Simulation summary

r²SCAN run on LiSi2N3 (Cmc2_1, No. 36) finished: electron density-of-states effective mass = 1.03 m0, m*e along the lightest axis = 0.42 m0, heaviest principal electron mass = 1.74 m0, energy separation to the next conduction band at the CBM = 0.09 eV, m*_DOS,h = 5.86 m0, mh* along the lightest direction = 0.97 m0